Calculations on Ba3Al2Sb4 in Pnma, no. 62 (temperature: 900) with scattering in proportion to the density of states in r2SCAN with spin-orbit coupling yield a Seebeck coefficient without doping at 900 K, with scattering in proportion to the density of states of 462 μV/K. Calculations on SnGeTeSe in P21/m (temperature: 900, bands: hse06) with Boltzmann transport with scattering in proportion to the density of states (r2SCAN's bands fitted to HSE06's, with spin-orbit coupling) yield a Seebeck coefficient without doping at 900 K, with scattering in proportion to the density of states of 69 μV/K.